Simulation summary

Formula & Symmetry & Case & Method & Remark & Result \\
\hline
LuCuS2 & P3m1 & at 300 K & DFT (r2SCAN) & - & upper cut-off frequency enclosing 50% of the integrated spectral thermal conductivity κ(ω) 38 1/cm; upper cut-off frequency enclosing 90% of the integrated spectral thermal conductivity κ(ω) 79 1/cm \\
half-Heusler HfCoBi & - & - & DFT (r2SCAN) & signs depend on the cell's orientation & second harmonic generation (SHG) coefficient d14 -136 pm/V \\